Compound, Symmetry, Functional, Magnetic moment [Bohr magnetons per atom]
Hg4Zr11N10, C2/m, DFT-r2SCAN, 0.00